1. Mg3ZnGa2 in Cmmm: r²SCAN ε_2 at 3 eV excluding the intraband (Drude) term 11, ε_2 at 5 eV excluding the intraband (Drude) term 1.9
2. Ba2ZnBiAs in Cmc21: r2SCAN+rVV10 ε_2 at 0.5 eV excluding the intraband (Drude) term 1.9, ε_2 at 0.75 eV excluding the intraband (Drude) term 2.9, ε_2 at 1 eV excluding the intraband (Drude) term 3.4, ε_2 at 1.25 eV excluding the intraband (Drude) term 3.9, ε_2 at 1.5 eV excluding the intraband (Drude) term 4.8, ε_2 at 2 eV excluding the intraband (Drude) term 10
3. eta-MgZn₂: r²SCAN ε_2 at 3 eV excluding the intraband (Drude) term 11, ε_2 at 5 eV excluding the intraband (Drude) term 2.0
4. ThZn₄ in I4/mmm: r²SCAN ε_2 at 0.5 eV excluding the intraband (Drude) term 53, ε_2 at 0.75 eV excluding the intraband (Drude) term 31, ε_2 at 1 eV excluding the intraband (Drude) term 28, ε_2 at 1.25 eV excluding the intraband (Drude) term 24, ε_2 at 1.5 eV excluding the intraband (Drude) term 22, ε_2 at 2 eV excluding the intraband (Drude) term 20